Simulation summary

[HISS] missing Si atom close to the Si₃N₄/Si(001) heterointerface, 1.1 Å into the Si from interface 2, at a site bonded to 2 N + 2 Si (remark: one site in one model; one charge is only metastable; includes a wider rearrangement of the stack; not converged with the cell's size; the same calculation in HSE06 missed its lab check): trap energy ET − EV for the +2/+1 transition, referenced to the Si valence band = 2.18 eV, trap energy ET − EV for the +1/0 transition, referenced to the Si valence band = -0.35 eV
[DFT-r2SCAN] O vacancy near the interface of HfO₂ on SiO₂ on Si(001), 0.1 Å into the amorphous SiO2 from interface 1, the upper (001) face of Si against SiO2, at a site bonded to 2 Si (remark: one site in one model; one charge is only metastable; a lower electronic state wasn't relaxed; the same calculation in HSE06 missed its lab check): trap energy ET − EV for the 0/-2 transition, referenced to the Si valence band = 1.96 eV
[DFT-HSE06] oxygen vacancy near the SiO₂/Si(110) interface, 4.7 Å into the amorphous SiO2 from interface 2, at a site bonded to 2 Si (remark: one site in one model; one charge is only metastable; this method missed its lab check): trap energy ET − EV for the +2/0 transition, referenced to the Si valence band = -0.95 eV, distance of the (+2/0) trap level below EC of Si = 2.08 eV, ε(+2/0) − E_VBM, a-SiO₂ = 2.64 eV, energy from the +2/0 transition level up to the amorphous SiO₂ CBM = 4.83 eV, trap energy ET − EV for the +1/0 transition, referenced to the Si valence band = -2.49 eV, distance of the (+1/0) trap level below EC of Si = 3.62 eV
[DFT-r2SCAN] three-coordinated Si defect (2 × N, 1 × O neighbors) near the interface of Si(001) with Si₂N₂O, 3.5 Å into the amorphous Si2N2O from interface 1 (remark: one site in one model; one charge is only metastable; the same calculation in HSE06 missed its lab check): trap energy ET − EV for the +1/0 transition, referenced to the Si valence band = -0.82 eV, trap energy ET − EV for the 0/-1 transition, referenced to the Si valence band = 1.11 eV
[DFT-r2SCAN] vacant O site with H introduced at the defect near the boundary between HfO₂ and (001)-oriented Si, 0.3 Å into the amorphous HfO2 from interface 1, the upper (001) face of Si against HfO2 (remark: one site in one model; one charge is only metastable; the passivant doesn't stay bonded at the defect; the defect moves or rebonds away from this site; includes a wider rearrangement of the stack; the same calculation in HSE06 missed its lab check): trap energy ET − EV for the +3/+2 transition, referenced to the Si valence band = 1.00 eV
[DFT-HSE06] an O vacancy near the interface of Si4O5N2 on Si(001), 0.6 Å into the amorphous Si4O5N2 from interface 1, at a site bonded to 2 Si (remark: one site in one model; one charge is only metastable; this method missed its lab check): trap energy ET − EV for the 0/-1 transition, referenced to the Si valence band = 1.62 eV, distance of the (0/-1) trap level below EC of Si = -0.49 eV, ε(0/-1) − E_VBM, a-Si₄O₅N₂ = 4.09 eV, energy from the 0/-1 transition level up to the amorphous Si₄O₅N₂ CBM = 1.91 eV, trap energy ET − EV for the -1/-2 transition, referenced to the Si valence band = 1.94 eV, distance of the (-1/-2) trap level below EC of Si = -0.81 eV
[TASK] interstitial H near the interfaces of Hf₀.₅Zr₀.₅O₂ on an interfacial SiO₂ layer on Si(001), 1.4 Å into the amorphous Hf0.5Zr0.5O2 from interface 3, the second interface of SiO2 with Hf0.5Zr0.5O2, bonded to 1 O at charge +1, bonded to 1 Hf + 1 Zr at charge -1 (remark: one site in one model; not converged with the cell's size; the same calculation in HSE06 missed its lab check): trap energy ET − EV for the +1/-1 transition, referenced to the Si valence band = 0.17 eV
[DFT-HSE06] an O vacancy near the interface of Al2O3 on Si(001), 3.8 Å into the amorphous Al2O3 from interface 2, the lower (001) face of Si against Al2O3, at a site bonded to 3 Al (remark: one site in one model; includes a wider rearrangement of the stack; not converged with the cell's size; an unsure charge correction; a lower structure may be missing; this method missed its lab check): trap energy ET − EV for the +2/0 transition, referenced to the Si valence band = 0.39 eV, distance of the (+2/0) trap level below EC of Si = 0.74 eV, ε(+2/0) − E_VBM, a-Al₂O₃ = 3.50 eV, energy from the +2/0 transition level up to the amorphous Al₂O₃ CBM = 1.93 eV